Calculated properties

formula & space group & system & functional & DOS near E_F (about ±0.2 eV) [states/eV per atom] & highest spin moment of any atom [μ_B] \\
\hline
NiNbGe₂ & P4/nmm & (101) surface, thickness t = 10.1 Å & PBEsol & 0.778 & 0.000 \\